First-principles data

## a-SiO$_2$ (4.1 OH/nm²), band of the N-C stretch of CH2 bonded to C and N (mixed with the N-C stretch of CH3 bonded to N; the higher in wavenumber of 2 such; one mode per cell) at the reacting site before the step (O)2Hf(NEtMe)2* + H2O → (O)2Hf(NEtMe)(OH)* + HNEtMe (earlier: Hf(NEtMe)4 binds at O-H and loses NEtMe as HNEtMe, then the grafted group loses NEtMe as HNEtMe to another O-H), simulation cell of 1.5 nm²
r²SCAN+rVV10 results
remark: not checked against measurements; one small patch, and a learned potential made the glass
per-cell infrared absorption intensity for light polarized normal to the surface: 0.6 km/mol